A two-dimensional crystal of rhombohedral SnHgS₂ (R3m, No. 160) (1 layer) was studied in HSEsol (remark: doubtful), where its electron affinity equals 6.16 eV.
Within DFT (PBE), a (112̄0) slab of rhombohedral Au₂InSnSb₂ (R3m, No. 160) (9.7 Å film) is found to have a work function of 4.21 eV.
A two-dimensional crystal of rhombohedral B₂CTe (R3m, No. 160) (4 layers) was studied in DFT (PBEsol), where its calculated band gap equals 0.00 eV.
Within WC, the (11-20) surface of TaVC (P3m1) (7.5 Å film) (remark: doubtful: it includes the strain energy of another functional's geometry) is found to have a surface energy of 3.76 J/m2.